Na2PuCl6 (space group C2/m)
functional: PET-OMat-S (machine-learned potential)
lowest optical-branch frequency at the BZ center (negative for an imaginary mode): 54.17 cm^-1